Calculated properties

We ran HSE06 on r²SCAN geometries on an O atom (bonded to 2 In and 1 Ga; 3.25 Å from the defect) at interstitial H (charge +1; as a hydroxyl; nearest metals Ga at 2.5 Å, In at 2.6 Å, In at 2.9 Å, Ga at 3.1 Å and Ga at 3.2 Å) in amorphous indium gallium oxide with an atomic In:Ga ratio of 1:1 (remark: such values missed their lab check; a learned potential made the glass) and found that its ¹⁷O NMR quadrupolar coupling parameter C_Q is 3.26 MHz. When a surface Hf atom (bonded to 6 O, and to S of the adsorbate; 1.6 Å below the adsorbate-free surface's top heavy atom) beside intact adsorbed COS on HfO2(-111) (monoclinic, hydroxylated, 2.3 terminal OH nm⁻² + 2.3 bridging OH nm⁻²) (coverage 0.76 per nm²) is calculated with r²SCAN ΔSCF on r²SCAN+rVV10 geometries (remark: its lab check passed, but had no case like this; its calibration, in a metal, may not carry over; at best metastable, as a reacted form is lower; less sure for a transition metal in a compound), the Hf 4f7/2 core-level binding energy (CLBE, from the surface's pre-adsorption vacuum level, aligned to one measured peak) is 21.49 eV. We ran DFT (r2SCAN) on an O atom (bonded to 2 In and 2 Zn; 3.46 Å from the defect) at an O vacancy (charge 0; the missing O was bonded to 2 In and 2 Zn; nearest metals In at 1.7 Å, Zn at 2.1 Å, Zn at 2.4 Å, In at 2.6 Å and Zn at 3.2 Å) in amorphous In-Zn oxide (In:Zn = 1:2) (remark: such values missed their lab check; a learned potential made the glass; it may ionize in a larger cell) and found that its ¹⁷O NMR quadrupolar coupling parameter C_Q is 1.67 MHz and its asymmetry parameter of the nuclear quadrupole interaction is 0.43. When the (110) facet of VAl3 (space group I4/mmm) (D022 structure, 15.9 Å slab, relaxed in the 1×1 cell, cut between atomic planes 1.32 Å apart, with Al outermost on one side and V and Al on the other, on the side cut with V and Al outermost, for the outermost Al atom) is calculated with DFT (r2SCAN) (remark: r2SCAN probably overstates the clean faces' magnetism), the out-of-plane displacement Δz from the bulk site (positive outward) is 0.16 Å, the in-plane shift Δr∥ from the bulk lattice site is 0.00 Å, the q_Bader is -0.03 e, the nearest Al–V separation is 2.657 Å and the atomic moment μat is 0.04 Bohr magnetons. When the band of the antisymmetric deformation of CH3 bonded to C (4 modes per cell) at the reacting site after the step Ru(dmbd)(CO)3 → Ru(dmbd)(CO)2* + CO* (dmbd = 2,3-dimethylbutadiene) on clean Mo(110) (1.1 nm² cell) is calculated with rev-vdW-DF2 (remark: not checked against measurements; the product may have lower forms), the infrared intensity I⊥ (per cell, field perpendicular to the surface plane) is 8.4 km/mol. We ran harmonic transition-state theory on RPBE//rev-vdW-DF2 on SiH4(ads) → SiH3(ads) + H(ads) on Ru(0001) with 1.3 nm⁻² of preadsorbed hexafluoroacetylacetonate (1.59 nm² cell, hfac: hexafluoroacetylacetonate) (remark: no saddle, as the path falls straight to the products; may be too fast, as any rise to the separated fragments isn't counted; a reactant or product has no intact minimum) and found that its log10 of the reverse rate coefficient in s⁻¹ per surface site at 300 °C, for unit coverages of the reacting species is 11.6. When a fluorine substitutional on oxygen complexed with a titanium substitutional on hafnium in ordered Hf0.5Zr0.5O2 (space group Pc) (polar orthorhombic phase, Hf and Zr in alternate (001) planes, charge +2, spin 1/2, on the O site with 1 Hf and 2 Zr at a mean 2.11 Å, about C1 symmetry, nucleus: O with 2 Hf at 2.02 to 2.20 Å and 1 Zr at 2.15 Å, 4.99 Å from the atom with the most spin) is calculated with PBEsol on HSE06 geometries, the ¹⁷O A_iso is -2.44 MHz, the anisotropic part b of the ¹⁷O hyperfine interaction (A∥ = a_iso + 2b) is -4.73 MHz, the ¹⁷O quadrupolar coupling constant CQ is 1.44 MHz and the atomic spin population (Voronoi partitioning) is 0.029 electrons. We ran r²SCAN ΔSCF on r²SCAN+rVV10 geometries on a Cl atom (in Cl4W; bonded to W, and to 2 Co of the surface; Cl-W 2.40 Å, Cl-surface Co 2.53 to 2.61 Å) of reacted WCl6 (split into Cl4W (on Co) and 2 × Cl (on Co)) on clean Co(0001) (coverage 1.19 per nm²) (remark: its lab check passed, but had no case like this; other products may be lower) and found that its Cl 2p3/2 core-level binding energy relative to EF (calibrated against one experimental peak) is 198.65 eV.